DFT results

1. (-111)-oriented HfF<sub>4</sub> surface, ligand transfer F* + Si(CH3)4 → CH3* + SiF(CH3)3, which hands CH3 to a top Hf atom (originally bonded to 6 F), 1.78 nm² cell: r2SCAN+rVV10 length of the new C-Hf bond in the product 2.17 Å